Simulation summary

When Cl8CsMn2Sb [#155] is calculated with r²SCAN+U+rVV10, the formation energy from the elements is -1.44 eV/atom.